DFT results

The Ti<sub>Si</sub>–V<sub>Si</sub> center in 4H-silicon carbide (hk configuration on Si sites, total magnetic moment 2 μ_B for q = -2 and 1 μ_B for q = -3) was studied in HISS (remark: such values missed their lab check), where its luminescence band width at 0 K for capture of a hole by the defect with charge -3 equals 0.42 eV.
Ca on Al's site next to a vacancy of N in wurtzite AlN (P63mc) (net spin 0 μB at charge +2 and 1 μB at charge +1) was studied in HSE06 hybrid DFT (remark: such values missed their lab check), where its emission bandwidth at 0 K for electron capture by a center of charge +2 equals 0.56 eV.
N on O's site in HfZrO4 (Pc) (on the O site with 2 Hf + 2 Zr neighbours at a mean 2.19 Å, net spin 1 μB at charge 0 and 0 μB at charge -1, in a metastable form at charge 0) was studied in r2SCAN meta-GGA (remark: one charge is never the lowest (negative U); such values missed their lab check), where its emission bandwidth at 0 K for electron capture by a center of charge 0 equals 0.52 eV.
The point defect W<sub>i</sub> in monoclinic hafnia (P2<sub>1</sub>/c) (total spin moment of 1 μB in the +1 charge state and 0 μB in the 0 charge state) was studied in r2SCAN meta-GGA (remark: the spin is unsure; the host also self-traps holes; such values missed their lab check), where its luminescence band width at 0 K for capture of a hole by the defect with charge 0 equals 0.46 eV.
Within HSE06 hybrid DFT, the N<sub>Si</sub>–C<sub>i</sub> center in silicon (total spin moment of 1 μB in the 0 charge state and 0 μB in the -1 charge state) (remark: such values missed their lab check) is found to have a luminescence band width at 0 K for capture of a hole by the defect with charge -1 of 0.17 eV.
The point defect Ti<sub>Zr</sub> in monoclinic zirconium dioxide (P2<sub>1</sub>/c) (total spin moment of 0 μB in the 0 charge state and 1 μB in the -1 charge state) was studied in r2SCAN meta-GGA (remark: the host also self-traps holes; such values missed their lab check), where its luminescence band width at 0 K for capture of a hole by the defect with charge -1 equals 0.54 eV.
Bi on Y's site in cubic Y2O3 (Ia-3) (on the Y site with 6 O neighbours at a mean 2.28 Å, net spin 1 μB at charge -1 and 0 μB at charge -2, in a metastable form at charge -2) was studied in HISS (remark: one charge is never the lowest (negative U); the host also self-traps holes; such values missed their lab check), where its luminescence band width at 0 K for capture of a hole by the defect with charge -2 equals 0.44 eV.
Mg on Ga's site next to Zn on Ga's site in wurtzite GaN (P63mc) (net spin 1 μB at charge -1 and 0 μB at charge -2) was studied in HSE06 hybrid DFT (remark: the pair isn't bound at some charges; such values missed their lab check), where its emission bandwidth at 0 K for electron capture by a center of charge -1 equals 0.41 eV and its luminescence band width at 0 K for capture of a hole by the defect with charge -2 equals 0.32 eV.